Simulation summary

Q: What does DFT (r2SCAN) give for a neutral Sc-on-Bi antisite in Sc2Ti2BiSb (I4mm) (30-atom cell)?
A: The density of states within about 0.4 eV of the Fermi level is 1.081 states/eV per atom.

Q: What does hybrid DFT (HSE06) give for HfTaNbN3 (P3m1)?
A: The density of states within about 0.4 eV of the Fermi level is 0.213 states/eV per atom.